Calculated properties

Task: estimate the r²SCAN+D3 result for OsC<sub>3</sub>O<sub>3</sub>I<sub>2</sub> in C2/m, #12.
Answer: cell volume per atom 22.0 A^3/atom

Q: What does r²SCAN give for LiAgF4 in Pmna?
A: The cell volume per atom is 12.2 A^3/atom.